- bare Si(100), with buckled dimers (p(2×2)), Si atom (in H2ISi; bonded to 2 H and I, and to Si of the surface) of reacted SiH2I2 (split into H2ISi (on Si) and I (on Si)), coverage 0.85 per nm²: r2SCAN ΔSCF on r2SCAN+rVV10 geometries (remark: its lab check passed, but had no case like this; other products may be lower) initial-state part of the Si 2p3/2 shift (relative to the substrate's own line) 1.20 eV